DFT results

Calculations on the ligand transfer F* + ZrCl4 → Cl* + ZrFCl3, which hands Cl to a top Si atom (originally bonded to 3 O and 1 F) on α-cristobalite SiO2(101) with 4.9 F atoms per nm² (surface area of 1.63 nm² per cell) with r²SCAN+rVV10 yield a length of the new Cl-Si bond in the product of 2.01 Å.